Simulation summary

Cu2AgZn in P4mm by LDA (remark: doubtful: it relaxed to a cell whose proportions differ from the given one's by over 8%) -> volume 13 Å³ per atom
PdCo8 in I4/mmm, +2% biaxial strain in the (001) plane by HSE (remark: doubtful: it relaxed to a cell whose proportions differ from the given one's by over 8%) -> volume 12 Å³ per atom
trigonal Au2 Bi1 Ca2 P1 in P3m1, No. 156, at 4 GPa by MS1 -> volume 22 Å³ per atom
monoclinic Ca4 N6 Sb1 Ta1 in C2, No. 5 by HSE -> volume 16 Å³ per atom
monoclinic Pt1 S3 Se1 W1 in Cm, No. 8 by r²SCAN+rVV10 -> volume 20 Å³ per atom
monoclinic Cd2 Cs2 Sn1 Te4 in C2/m, No. 12 by PBEsol+U -> volume 37 Å³ per atom
rhombohedral Al3 Ti2 Zn1 in R3̄m, No. 166 by PET-OMat-S (machine-learned potential) -> volume 16 Å³ per atom
tetragonal Ag1 In2 Sb1 Te2 in I4̄m2, No. 119 by r²SCAN -> volume 35 Å³ per atom